Calculated properties

HSE06 on r2SCAN+rVV10 geometries gives RP-phase Sr3Ti2O7 ((001) thin film commensurately strained to SrRuO3, film space group I4/mmm) (remark: not checked against measurements) a theoretical energy band gap of 3.44 eV.
rev-vdW-DF2 predicts that the dissociation of adsorbed SiBr3N(CH3)2 to adsorbed N(CH3)2 and SiBr3 on Si-terminated TiSi(210) (lattice constants b < c < a) (remark: not checked against measurements) has an energy change of the surface reaction, each species adsorbed on its own of -1.23 eV.
r2SCAN+rVV10 predicts that a Ti atom (in C4H14N3Ti; bonded to 3 N, and to N of the surface) of the adsorbed product of the step N-Ti(NMe2)3* + NH3 → N-Ti(NH2)(NMe2)2* + HNMe2 (earlier: Ti(NMe2)4 binds at N-H and loses NMe2 as HNMe2) on β-Si3N4(0001) with 6.0 NH2 and 6.0 NH per nm² (coverage 0.67 per nm²) (remark: the product may have lower forms) has a distance from Ti to its nearest bonded N neighbour of 1.89 Å, a d_max(Ti–N) of 1.92 Å, a Ti–N bond length to the surface of 1.93 Å and a height above the topmost non-hydrogen atom of the adsorbate-free surface of 1.9 Å.
rev-vdW-DF2 predicts that *Mo(NH)F4 → *Mo(HF)NF3 on β-Mo2N(001) (Mo/N termination) has a d(N–H) at the transition state for the bond being cleaved of 1.33 Å, a F–H distance in the transition state, forming bond of 1.15 Å, an imaginary frequency of the transition state (magnitude, rigid slab) of 815 1/cm, a net charge on the adsorbate at the saddle point (Bader partitioning) of -1.60 e and a ZPE correction to Ea,fwd of -0.13 eV.
r2SCAN with HSE06 band edges predicts that an As_O center in magnesium aluminate spinel (remark: a further charge may be stable; this method missed its lab check) has a most positive stable charge of 3 e and a minimum stable charge state of -1 e.
one-shot HSE06 on r2SCAN+rVV10 orbitals and geometries gives a free-standing (001) film of 6 cation layers cut from β (C2/m) Ga2O3 (indexed on a 12.2 × 3.0 × 5.8 Å cell, 2×1 cell, with 2 H2O taken up on each face per 37 Å² cell) (remark: not checked against measurements; sensitive to the arrangement of H) a Δ(E_vac − E_VBM) relative to the bare film (bulk VBM, mean of the two faces) of -2.65 eV.
LAK on r2SCAN geometries predicts that an O atom (bonded to 3 Ga and 1 Zn; 2.79 Å from the defect) at interstitial H (charge +1; as a hydroxyl; nearest metals Ga at 2.3 Å, Zn at 2.5 Å, Ga at 2.5 Å, Ga at 2.5 Å and Zn at 2.8 Å) in a-InGaZnO (In:Ga:Zn = 1:4:1) (remark: such values missed their lab check; a learned potential made the glass) has a ¹⁷O quadrupolar coupling constant C_Q of 2.53 MHz.
r2SCAN+rVV10 gives a neutral Si atom on Ge's site in H-covered Ge(110) (1.36 nm² cell) (remark: this method missed its lab check) a ΔE_seg(L6→L1, the top layer), negative for favourable segregation of -0.16 eV, a ΔE_seg(L6→L2), negative for favourable segregation of -0.01 eV, a ΔE_seg from layer 6 to layer 3, negative when the atom prefers layer 3 of 0.00 eV and a ΔE_seg (L6 → L4), <0 favourable of 0.00 eV.
rev-vdW-DF2 predicts that the band of the O-H stretch of weakly hydrogen-bonded OH bonded to Si (the lower in wavenumber of 2 such; one mode per cell) at the reacting site after the step Hf-O-H* + HfCl4 → Hf-O-HfCl3* + HCl (earlier: HfCl4 binds at O-H and loses Cl as HCl, then H2O replaces the grafted group's Cl with OH, releasing HCl (three times)) on hydroxylated α-cristobalite SiO2(101) (single silanols, 4.9 OH/nm²) (simulation cell of 1.6 nm²) (remark: not checked against measurements; the product may have lower forms) has an out-of-plane IR intensity per cell of 170 km/mol.
ωB97M-V//PBE0-D3(BJ) gives gaseous [CuH]2 a ground-spin-state multiplicity of 1.
harmonic transition-state theory on RPBE//rev-vdW-DF2 gives the surface reaction CH3N(CH3)CH2C(CH3)O_ads → CH3N(CH3)CH2C(CH2)O_ads + H_ads on single-crystal Cu(111) a log10 of the reverse rate coefficient in s⁻¹ per surface site at 300 °C, for unit coverages of the reacting species of 9.1 and a log10 of the reaction probability per gas-surface collision at 300 °C of -20.4.
r²SCAN predicts that antipolar orthorhombic (Pbca) HfO2 with La on 6.25% of the cation sites and compensating vacancies on 1.56% of the O sites, with the dopants filling adjacent cation planes in turn, normal to the polar phase's c axis (fully relaxed Hf30La2O63 supercell) (remark: not checked against measurements) has a smallest of the three pseudocubic lattice parameters of 5.041 Å, a median of the three pseudocubic lattice parameters of 5.100 Å and a maximum pseudocubic lattice parameter of 5.253 Å.